Crystal  Case  Method  Remark  non-dissociative adsorption energy (negative if bound) [eV]
model native oxide of Mo: a-MoO3, 4.1 OH nm⁻²  (ethylcyclopentadienyl)(pyrrolyl)ruthenium adsorbed, 1.46 nm² supercell  r2SCAN+rVV10  not checked against measurements; one patch of a glass that a learned potential made  -1.43